Si, Cl_Si, charge +2, spin 1/2, about C2v symmetry, nucleus: Si with 4 Si at 2.35 to 2.36 Å, 3.89 Å from the atom with the most spin, mean of 2 alike by DFT-HSE06 (remark: the isotropic part lacks core polarization) → isotropic hyperfine constant a(²⁹Si) -9.24 MHz, anisotropic ²⁹Si hyperfine constant b (A∥ = a + 2b) -0.81 MHz